Simulation summary

formula; system; theory; remark; harmonic wavenumber [cm^-1]
Si(100)-(2×1), with one NH2 and one H on each dimer, and every NH2 on the same side of the row; "band of the bend of NH bonded to Hf and Si (mixed with the wag of NH2 bonded to Si; the lower in wavenumber of 2 such; one mode per cell) at the reacting site after the step N-H* + HfCl4 → N-HfCl3* + HCl, 1.2 nm² cell"; r2SCAN+rVV10; the product may have lower forms; 447
α-cristobalite SiO2(101) with 4.9 single silanols per nm²; gain peak (mostly the O-H stretch of hydrogen-bonded OH bonded to Si) in the infrared difference spectrum (after less before, reacting groups only, field normal to the surface, 20 cm-1 line width) of the step O-H* + SiMe2(NMe2)2 → O-SiMe(NMe2)2* + CH4, 1.6 nm² cell; r2SCAN+rVV10; "such values missed their lab check in r2SCAN+rVV10; the product may have lower forms"; 2673